Calculated properties

GGA-PBEsol gives tetragonal Al2As3Ga in #119 (at 2 GPa) a mean atomic volume of 22 A^3/atom.
GGA-PBEsol predicts that monoclinic Cl2INa in #15 has a mean atomic volume of 30 A^3/atom.